DFT results

According to HSE06 hybrid DFT, Sr3MoO6 (C2/m, #12) (at a pressure of 20 GPa) has a threshold energy for strong absorption (10 per micrometer) of 4.462 eV, a power reflection coefficient at 589 nm of 12.87 %, a n at 589 nm of 2.119, an Im(ñ) at 589 nm of 0.000, a n at 193 nm of 1.542 and an Im(ñ) at 193 nm of 1.092.